Calculated properties

Q: What does r2SCAN give for ordered CdSi₀.₅Ge₀.₅P₂ (space group I4̄)?
A: The crystallographic density Dx is 4.271 g/cm³, the mean distance to the closest neighbouring atom is 2.342 angstrom, the length of lattice vector a is 5.728 angstrom, the unit-cell parameter c is 10.65 angstrom, the mean bond length at the Ge site for 4-fold coordination is 2.336 angstrom and the mean bond length at the Si site for 4-fold coordination is 2.253 angstrom.

Task: estimate the PBEsol result for FeN₂ (space group Pnnm).
Answer: crystallographic density Dx 6.312 g/cm³, mean distance to the closest neighbouring atom 1.522 angstrom, length of lattice vector a 3.823 angstrom, b-axis length 4.565 angstrom, unit-cell parameter c 2.528 angstrom and mean distance between the iron site and the 6 closest atoms 1.934 angstrom

Task: estimate the r2SCAN result for Ag₂AuCu (space group P4/mmm).
Answer: crystallographic density Dx 12.45 g/cm³, mean distance to the closest neighbouring atom 2.729 angstrom, length of lattice vector a 2.856 angstrom, unit-cell parameter c 7.791 angstrom and mean distance between the silver site and the 12 closest atoms 2.824 angstrom

Task: estimate the r2SCAN result for CoRu₇ (space group Fm3̄m).
Answer: crystallographic density Dx 12.08 g/cm³, mean distance to the closest neighbouring atom 2.651 angstrom, length of lattice vector a 7.497 angstrom and mean distance between the ruthenium site and the 12 closest atoms 2.651 angstrom